La₄Pt₄SbP₃ [Imm2]; DFT (PBEsol); density of states within about 0.4 eV of the Fermi level 0.436 states/eV per atom
Pt₄Au [I4/m]; MS-B86bl; density of states within about 0.4 eV of the Fermi level 1.232 states/eV per atom
BaCuAg [Amm2]; optB88-vdW; density of states within about 0.4 eV of the Fermi level 0.435 states/eV per atom
Pt₂CuB [Imma]; HSE12s; density of states within about 0.4 eV of the Fermi level 0.258 states/eV per atom
LaPt₂Au [C2/m]; HSE06 hybrid DFT; density of states within about 0.4 eV of the Fermi level 0.241 states/eV per atom
TiMoHfC₃ [P3m1]; LAK; density of states within about 0.4 eV of the Fermi level 0.318 states/eV per atom
In₂Al₄N₃As₃ [P3m1]; r2SCAN+rVV10+SOC; density of states within about 0.4 eV of the Fermi level 0.071 states/eV per atom
Pd₉AlSn₂ [P3̄m1]; HSE06 hybrid DFT; density of states within about 0.4 eV of the Fermi level 0.388 states/eV per atom; shear modulus (Hill average) 55.88 GPa; Young's modulus (Hill average) 150.8 GPa; highest zone-centre vibration of the computed cell 217.4 cm⁻¹; energy of mixing from Pd3Sn and Pd3Al in the Pm-3m structure 8.334 meV/atom; Poisson's ratio (Hill average) 0.350
pyrite-type RuO₂; r2SCAN+rVV10; density of states within about 0.4 eV of the Fermi level 0.500 states/eV per atom
BaMgAg [P4/nmm]; rVV10; density of states within about 0.4 eV of the Fermi level 0.767 states/eV per atom
TiIr₃ [R3̄m]; r2SCAN meta-GGA; density of states within about 0.4 eV of the Fermi level 0.692 states/eV per atom; shear modulus (Hill average) 181.5 GPa; Young's modulus (Hill average) 458.3 GPa; elastic constant C11 610.0 GPa; elastic constant C12 201.6 GPa; elastic constant C13 154.2 GPa
SnGe₇C₄ [P3m1]; BLYP; density of states within about 0.4 eV of the Fermi level 0.171 states/eV per atom
Ta₂Nb₂Fe [I4/mmm]; HISS; density of states within about 0.4 eV of the Fermi level 0.732 states/eV per atom; spin polarisation near the Fermi level -3.29 %; largest spin moment on one atom 2.632 μB
Zr₄CP₃ [Pm3̄m]; r2SCAN meta-GGA; density of states within about 0.4 eV of the Fermi level 0.383 states/eV per atom
SnPt2S2Te4 [C2/m]; r2SCAN+rVV10; density of states within about 0.4 eV of the Fermi level 0.239 states/eV per atom
CuS [P6₃mc], +2.4% biaxial strain in the (0001) plane, other dimensions held; HSE06 hybrid DFT; density of states within about 0.4 eV of the Fermi level 0.685 states/eV per atom; energy relative to the unstrained cell 10.82 meV/atom; mean in-plane stress, positive in tension 3.789 GPa
Mo3WN4 [P-6m2]; r2SCAN meta-GGA; density of states within about 0.4 eV of the Fermi level 0.516 states/eV per atom
AuAl [P4/nmm]; DFT (PBEsol); density of states within about 0.4 eV of the Fermi level 0.277 states/eV per atom
TiZr₃SSe₇ [P3m1]; DFT-LDA; density of states within about 0.4 eV of the Fermi level 0.264 states/eV per atom
HfNbSi₂O₇ [C2], on the lattice of HfVSi2O7; r2SCAN meta-GGA; density of states within about 0.4 eV of the Fermi level 0.355 states/eV per atom
Ta2TiMo9 [Immm]; r2SCAN meta-GGA; density of states within about 0.4 eV of the Fermi level 0.563 states/eV per atom; highest zone-centre vibration of the computed cell 292.4 cm⁻¹; energy of mixing from TaMo3 and TiMo3 in the Fm-3m structure -3.707 meV/atom
HfZrNbN3 [P-6m2]; HISS; density of states within about 0.4 eV of the Fermi level 0.286 states/eV per atom
CoPdNi4 [P2/m]; WC; density of states within about 0.4 eV of the Fermi level 1.420 states/eV per atom; spin polarisation near the Fermi level -70.16 %; largest spin moment on one atom 1.861 μB
LaYSbBi [Cm]; AM05; density of states within about 0.4 eV of the Fermi level 0.190 states/eV per atom
LuWO₄ [P2/c], at 5 GPa; DFT (PBEsol); density of states within about 0.4 eV of the Fermi level 0.435 states/eV per atom
Ca₄Ir₂Pt₂C₃N [Fmmm]; SG4; density of states within about 0.4 eV of the Fermi level 0.426 states/eV per atom
Ti₃AlN₂ MAX phase; HSE06 hybrid DFT; density of states within about 0.4 eV of the Fermi level 0.361 states/eV per atom
Cr₈MgGa [P1̄]; WC; density of states within about 0.4 eV of the Fermi level 0.818 states/eV per atom
CaMg₃Rh₄N₄ [I4̄2m]; TPSS; density of states within about 0.4 eV of the Fermi level 0.388 states/eV per atom
AuZn [P4/nmm], on the lattice of AuAl; r2SCAN+SOC; density of states within about 0.4 eV of the Fermi level 0.322 states/eV per atom
Zr3SnSe8 [R-3m]; r2SCAN+D3(BJ); density of states within about 0.4 eV of the Fermi level 0.176 states/eV per atom; highest zone-centre vibration of the computed cell 256.6 cm⁻¹; energy of mixing from SnSe2 and ZrSe2 in the R-3m structure 43.95 meV/atom
Li₂RuGa₃ [R3̄m]; optB88-vdW; density of states within about 0.4 eV of the Fermi level 0.339 states/eV per atom